Calculated properties

Within ωB97M-V/SMD//B3LYP-D4, the intermediate in the aqueous oxidation of the Si-Si bond of SiH(OH)-SiH2 in the ring SiH(OH)(SiH2)4 (a cluster model of amorphous silicon) by H2O2 (3 further explicit waters, etchant at 1 mol/L, multistep oxidation; at this point: adduct) is found to have a Wiberg bond index of the Si–Si bond to the leaving group of 0.83, an IAO net charge q(Si) of the central atom of 0.77 e and a q_IAO(leaving Si) of 0.13 e.

Within ωB97M-V/SMD//B3LYP-D4, the second transition state in the aqueous cleavage of the Si-Si bond of Si(AsH2)(SiH3)(OH)-SiH3 (a cluster model of silicon with arsenic) by OH⁻ (3 further explicit waters, etchant at 1 mol/L, associative path; at this point: Si-Si breaks) is found to have a Wiberg bond index of the Si–Si bond to the leaving group of 0.14, an IAO net charge q(Si) of the central atom of 1.11 e and a q_IAO(leaving Si) of -0.28 e.